First-principles data

Compound & Symmetry & Case & Functional & Remark & Result \\
\hline
ordered MoS$_{0.5}$Se$_{1.5}$ & P$\bar{3}$m1, No. 164 & same cell size and shape as Ti$_2$SSe$_3$ & rVV10 & - & electronic density of states near the Fermi level (within about 0.4 eV) 0.784 states/eV per atom \\
AgSnSb & F$\bar{4}$3m, No. 216 & - & OFR2 & - & volume 25.6 A^3/atom \\
Sc2SbSe & P4/mmm & - & mBEEF & - & formation energy from the elements -1.32 eV per atom \\
Ti3Nb2Zn & Cmmm & - & DFT-PBEsol & - & electronic density of states near the Fermi level (within about 0.2 eV) 1.290 states/eV per atom; G$_H$ 38.21 GPa; Young's modulus (Voigt–Reuss–Hill average) 104.6 GPa; direction-averaged Drude plasma frequency 4.490 eV; ρ$_{0λ}$ averaged over transport directions 8.311 10⁻¹⁶ Ω m²; Poisson's ratio (Hill) 0.369 \\
W$_2$IrPt & Pmmm, No. 47 & - & DFT-r2SCAN & - & room-temperature resistivity 19.9 μΩ·cm \\
Ag$_3$As$_{11}$ & Cm, No. 8 & -2% (001) biaxial strain & DFT-PBEsol & - & lowest Γ-point phonon frequency excluding acoustic modes (imaginary reported as negative) 30.73 cm^-1 \\
YSc$_3$InN$_5$ & Imm2, No. 44 & - & DFT-PBEsol & without LO-TO splitting & highest phonon wavenumber at q = 0 (without LO–TO splitting) 608 cm^-1 \\
Y$_4$SiGeS$_2$ & I$\bar{4}$m2, No. 119 & - & DFT-r2SCAN & - & volume 23.4 A^3/atom \\
CaMn2O8 & P-3m1 & - & vdW-DF2 & - & computed direct band gap 1.516 eV \\
TaAl & P2$_1$/m, No. 11 & - & r²SCAN+rVV10+SOC & - & volume 16.4 A^3/atom \\
monoclinic nickel diphosphide & - & -1.5% (010) biaxial strain & DFT-r2SCAN & - & largest P–ligand distance in the first coordination shell 2.212 Å; (010) out-of-plane strain 0.574 % \\
Ir$_5$Pt$_3$ & P4/mmm, No. 123 & same cell size and shape as Ir$_5$Rh$_3$ & DFT-r2SCAN & - & computed band-gap energy 0.00 eV \\
ScInGa2N4 & P3m1 & at 1.5 GPa & DFT-r2SCAN & - & dilatation ΔV/V -0.900 % \\
dolomite-type BaB$_2$TiO$_6$ & R$\bar{3}$, No. 148 & - & DFT-r2SCAN & - & formation energy from the elements -3.05 eV per atom \\
CaAl$_2$C$_2$ & P$\bar{3}$m1, No. 164 & - & r²SCAN+SOC & - & m$_h$* (harmonic average over directions) 0.475 m_0 \\
YRuSi & P$\bar{6}$m2, No. 187 & - & DFT (LDA) & doubtful: it relaxed to a cell whose proportions differ from the given one's by over 8% & volume 18.3 A^3/atom \\